DFT results

Calculations on Sr2HfNbO6 (P4/mmm, tetragonal) (under an applied pressure of 6 GPa) with r²SCAN yield a relative change in volume ΔV/V_0 of -3.060 %.
With GGA-PBEsol, we obtain for GeBi2S2Te2 (I-4m2, tetragonal) (under an applied pressure of 2 GPa) a relative change in volume ΔV/V_0 of -3.600 %.
Calculations on MoReTe4 (P-6m2) (at 6 GPa) with rVV10 yield a relative change in volume ΔV/V_0 of -11.12 %.
With GGA-PBEsol, we obtain for ordered PbZr0.5Ti0.5O3 (P4/mmm, tetragonal) (under an applied pressure of 3 GPa) a relative change in volume ΔV/V_0 of -1.630 %.
With r²SCAN, we obtain for MnTiO3-II (under an applied pressure of 8 GPa) a relative change in volume ΔV/V_0 of -3.973 %.
Calculations on CO2 (P6_222, hexagonal) (under an applied pressure of 3 GPa) with r²SCAN yield a relative change in volume ΔV/V_0 of -1.118 %.
With r²SCAN, we obtain for Th5Sb3 (P6_3/mcm, hexagonal) (under an applied pressure of 4 GPa) a relative change in volume ΔV/V_0 of -4.585 %.
With r²SCAN, we obtain for η-Cu2In (under an applied pressure of 5 GPa) a relative change in volume ΔV/V_0 of -3.822 %.
Calculations on AlB3N4 (R3m, rhombohedral) (under an applied pressure of 3 GPa) with GGA-PBE yield a relative change in volume ΔV/V_0 of -0.990 %.
With rVV10, we obtain for Ge5C7 (P3m1, trigonal) (under an applied pressure of 2 GPa) a relative change in volume ΔV/V_0 of -1.857 %.
Calculations on NdOI (P4/nmm, tetragonal) (under an applied pressure of 4 GPa) with PBE+D3(BJ) yield a relative change in volume ΔV/V_0 of -10.46 %.
With GGA-PBEsol, we obtain for La3Ag (P6_3/mmc, hexagonal) (under an applied pressure of 1 GPa) a relative change in volume ΔV/V_0 of -2.192 %.
With r²SCAN+D3(BJ), we obtain for trigonal Se (under an applied pressure of 4 GPa) a relative change in volume ΔV/V_0 of -14.92 %.
Calculations on Sr2IrO4 (I4/mmm) (at 1.5 GPa) with GGA-PBE yield a relative change in volume ΔV/V_0 of -1.078 %.
Calculations on Pb2TiSnO6 (I4mm, tetragonal) (under an applied pressure of 3 GPa) with GGA-PBE (remark: doubtful: the cell's symmetry or starting geometry may have kept it from a lower structure) yield a relative change in volume ΔV/V_0 of -7.006 %.
With GGA-PBEsol, we obtain for CuPt-type In0.5Ga0.5P (under an applied pressure of 3 GPa) a relative change in volume ΔV/V_0 of -3.689 %.